DFT results

a single Ni adatom on Ti(0001) under 3% of biaxial compression was studied in DFT (PBEsol) (remark: the program warned about an electronic state; the clean slab's structure differs between functionals), where its dTS(ad–Ti), shortest, lowest-barrier hop equals 2.25 Å, its saddle-point height over the outermost atom of the clean surface, lowest-energy hopping path equals 1.30 Å and its magnitude of the Hirshfeld atomic spin population N↑ − N↓ of the adatom at the easiest hop's saddle point equals 0.00 μB.